DFT results

r²SCAN+rVV10 run on clean silicon (111) surface with a 2×2 array of adatoms, neutral Al atom on Si's site, surface cell area 1.54 nm² (remark: the reference has a trapped carrier, so it depends on that one's depth) finished: mean length of the Al atom's bonds to the host (in an adatom's place) = 2.54 Å, mean length of the Al atom's bonds to the host (in the top atomic layer (a site that bears an adatom)) = 2.51 Å, mean length of the Al atom's bonds to the host (in the top atomic layer (a threefold site)) = 2.37 Å, d_mean of the Al–host bonds, Al in the 2nd atomic layer = 2.45 Å, average bond distance ⟨r⟩ to the surrounding host atoms for Al in the third atomic plane = 2.45 Å, average Al–host bond length for Al in the sixth atomic layer = 2.42 Å